Si(110) surface with its remaining dangling bonds terminated by H, reaction Ga(C2H5)3(g) → Ga(C2H5)2* + C2H5* (dissociative adsorption) at two bonded surface atoms (bare Si and bare Si), 1.25 nm² cell by r2SCAN+rVV10 (remark: not checked against measurements) → adsorption energy before reaction (negative if bound) -1.11 eV, reaction energy (from the separated reactants to the product) -3.16 eV